First-principles data

With hybrid DFT (HSE06), we obtain for Ca on Ta's site in Ta3N5 [Cmcm] (on the 4c site with 6 N neighbours at a mean 2.08 Å) (remark: this charge state isn't settled) a distance from the Ca atom to its nearest neighbour, N (charge +1) of 2.34 Å, a displacement of the Ca atom from the lattice site (charge +1) of 0.31 Å, a distance from the Ca atom to its nearest neighbour, N (charge -3) of 2.20 Å and a displacement of the Ca atom from the lattice site (charge -3) of 0.01 Å.
Calculations on a substitutional Ca impurity at the In site in indium nitride with DD-RSH-CAM yield a distance from the Ca atom to its nearest neighbour, N (charge 0) of 2.28 Å, a displacement of the Ca atom from the lattice site (charge 0) of 0.09 Å, a distance from the Ca atom to its nearest neighbour, N (charge -1) of 2.28 Å and a displacement of the Ca atom from the lattice site (charge -1) of 0.01 Å.